* hydroxylated h-La$_{2}$O$_{3}$(0001) with 10.0 OH nm⁻², Cl atom (bonded to La of the surface; accepting 3 H bonds from O) of reacted Cl2 (split into 2 × Cl (on La)), coverage 0.83 per nm²: r2SCAN+rVV10 (remark: one of several forms of this termination; the surface is metastable, as it has a lower form; other products may be lower) adsorbate–surface Cl–La bond length 3.02 angstrom, shortest d(H···A) of the accepted O–H···A hydrogen bonds 2.15 angstrom, vertical offset Δz from the highest non-H atom of the pre-adsorption surface 1.3 angstrom